According to DFT-HSE06, a rhodium dopant on an indium site (Rh_In) in cubic ordered In0.25Al0.75As [P-43m, cubic] (ordered alloy) (remark: a charge may not be stable) has a most positive stable charge state of 2 e and a lowest value of q among the stable charge states of -2 e. According to r²SCAN+rVV10//rev-vdW-DF2, Ni(dmap)2 adsorbed on Ni/Si-terminated NiSi(111) (dmap: 1-dimethylamino-2-propoxide) (remark: the same calculation in rev-vdW-DF2 missed its lab check on binding energies; some starts fell apart, so it may be short-lived) has a harmonic Gibbs free energy of adsorption at 10 Pa and 200 °C of -3.72 eV, a harmonic Gibbs free energy of adsorption at 10 Pa and 300 °C of -3.44 eV and a harmonic Gibbs free energy of adsorption at 10 Pa and 400 °C of -3.17 eV. According to optB86b-vdW on r²SCAN geometries, In migration by the vacancy mechanism in Ru2Al3 [I4/mmm] (on Ru's site, paired with a vacancy of Ru) (remark: not checked against measurements) has a vacancy–solute binding energy, positive for attraction of 0.35 eV. According to PBEsol on r²SCAN geometries, Fe migration by the interstitial mechanism in NbN [P-6m2] (remark: not checked against measurements) has a migration barrier in all three dimensions of 3.06 eV and a transition-state solution energy of Fe, highest saddle, vs. elemental bulk Fe of 9.30 eV. According to DFT-r2SCAN, the 13 non-hydroxyl O atoms (those within 4 Å of the defect) at interstitial H (charge +1; as a hydroxyl; nearest metals Ga at 2.5 Å, In at 2.6 Å, In at 2.9 Å, Ga at 3.1 Å and Ga at 3.2 Å) in amorphous In-Ga-O with In:Ga = 1:1 (remark: not checked against measurements; a learned potential made the glass; without the cell's charged background, about 0.2 eV higher per unit of positive charge) has an initial-state ⟨EB(defect) − EB(no defect)⟩ for the O 1s level of the same atoms of 0.10 eV. At the DFT-PBEsol level, solute O at the asymmetric Σ75 (3 -4 0)/(2 -11 10) interface between two CsCl-type NiAl grains misoriented by 52.2° (lowest configuration found in the search, areal density 3.25 solute atoms/nm²) (remark: not checked against measurements; counted from an added atom in the bulk, though it's lower there on a host's site; a lower structure may exist; may depend on the cell's size) shows a segregation energy from an interstitial site in bulk NiAl (negative if bound) (mean per solute atom) of -2.48 eV. At the r²SCAN+rVV10//rev-vdW-DF2 level, the reaction 5 Mo((CH3)3CN)2(N(CH3)2)2(g) + 3 SiHCl3(g) → Mo5Si3(s) + 15/2 CH3C(CH2)CH3(g) + 10 CH3NCH2(g) + 10 HCN(g) + 12 H2(g) + 9 HCl(g) (remark: this method missed its lab check, putting depositions too far uphill) shows a ΔE_elec of reaction of 42.30 eV, a reaction free energy ΔG(T = 200 °C, pi = 1 bar for each gas) of 8.76 eV, a reaction free energy ΔG(T = 300 °C, pi = 1 bar for each gas) of 2.85 eV and a reaction free energy ΔG(T = 400 °C, pi = 1 bar for each gas) of -3.08 eV. At the DFT-r2SCAN level, Ga substituting for Si near the Si3N4/GaN interfaces on both polar faces (4.0 Å into the amorphous Si3N4 from interface 1, the Ga face, (0001), of GaN against Si3N4, at a site bonded to 4 N, Fermi level at the VBM of GaN, against α-Ga and Si) (remark: one site in one model; its rebonding leaves an atom further out short of a bond; not checked against measurements) shows an E_f (q = +1) of 3.58 eV. According to DFT-PBEsol, the band of the antisymmetric deformation of CH3 bonded to Al (8 modes per cell) at the reacting site after the step O-SiMe3* + Al2Me6 → O-Al2Me5* + SiMe4 (earlier: SiMe3(NMe2) binds at O-H and loses NMe2 as HNMe2) on α-cristobalite SiO2(101) with 4.9 single silanols per nm² (1.6 nm² cell) (remark: such values missed their lab check in r2SCAN+rVV10; the product may have lower forms) has a harmonic vibrational frequency (intensity-weighted average) of 1393 cm^-1. According to DFT-r2SCAN, an H atom (of a hydroxyl; nearest O at 0.980 and 2.13 Å; its O has Ga at 1.91 Å (which has 4 O), Ga at 1.93 Å (4 O)) at interstitial H (charge -1; as a hydroxyl; nearest metals Ga at 2.4 Å, Ga at 2.4 Å, Zn at 2.6 Å, Ga at 3.2 Å and Ga at 3.3 Å) in amorphous InGaZnO4 cooled from the melt at 3 K/ps (remark: such values missed their lab check, which had only other elements; a learned potential made the glass; it may ionize in a larger cell; metals trap two of the electrons, and in HSE06 such forms are almost never as stable as charge +1) has a ²H quadrupole coupling C_Q (eQV_zz/h) of 0.256 MHz and an asymmetry ηQ of the quadrupole coupling tensor of 0.10. According to B3LYP-D4/C-PCM, the third transition state in the aqueous cleavage of the P-O bond of PH(O)(OCH2CH3)-OCH2CH3 by acid hydrolysis with H3O⁺ (3 further explicit waters, etchant at 1 mol/L, associative path; at this point: P-O breaks and H transfer) has a magnitude of the imaginary frequency ν‡ of 461 cm^-1. At the PBEsol + non-self-consistent spin-orbit coupling on rescaled r²SCAN geometries level, a free-standing [001] NW (diameter 1.07 nm) of orthorhombic IrSi [Pnma, orthorhombic] (40 atoms per unit cell, composition Ir20Si20) shows a density of states at the Fermi level of 0.396 states/(eV atom).